DFT results

formula; space group; case; theory; remark; surface energy γ [J/m^2]
tetragonal intermetallic MnGaSn; #139; (001) slab, 18.3 Å slab; PET-OMat-S (machine-learned potential); -; 0.56
tetragonal intermetallic FeGaAl; #107; (110) slab, 10.7 Å slab; rSCAN; doubtful: it includes the strain energy of another functional's geometry; 1.24
Cs2IrFCl5; I4mm; (100) surface, 7.1 Å film; r²SCAN; -; 0.11
Y4ScSb5; I4/m; (100) surface, 19.1 Å film; SevenNet-l3i5 (machine-learned potential); -; 0.77
perovskite CaSnO3; -; (100) slab, 8.5 Å slab; r²SCAN; -; 1.50
trigonal intermetallic La2Pd6Al; #164; (10-10) slab, 19.8 Å slab; SevenNet-l3i5 (machine-learned potential); -; 0.94
PtNiZn3; C2/c; (010) surface, 13.6 Å film; MACE-MPA-0 (machine-learned potential); -; 0.90
tetragonal intermetallic ScHfCu; #129; (100) slab, 7.8 Å slab; WC; doubtful: it includes the strain energy of another functional's geometry; 2.05
tetragonal zinc arsenide (ZnAs2); #96; (001) slab, 4.8 Å slab; HSEsol; doubtful: it includes the strain energy of another functional's geometry; 0.45
tetragonal intermetallic TiCo2Sn; #123; (110) slab, 6.5 Å slab; r²SCAN; doubtful: it includes the strain energy of another functional's geometry; 1.31
monoclinic Ti3C2O; #12; (010) slab, 4.5 Å slab; HISS; doubtful: it includes the strain energy of another functional's geometry; 2.89
double perovskite Ca2MgWO6; -; (010) slab, 11.1 Å slab; GAM; doubtful: it includes the strain energy of another functional's geometry; 1.12
cubic CsBH4; #216; (001) slab, 10.8 Å slab; r²SCAN; -; 0.10
rhombohedral intermetallic ZrTi2Ni9; #166; (0001) slab, 12.5 Å slab; GGA-PBEsol; -; 2.54
tetragonal intermetallic Pt4NiAg; #123; (110) slab, 7.8 Å slab; EAM (force field); -; 2.13
tetragonal Y5GeTe4; #87; (001) slab, 9.0 Å slab; r2SCAN+rVV10; -; 0.64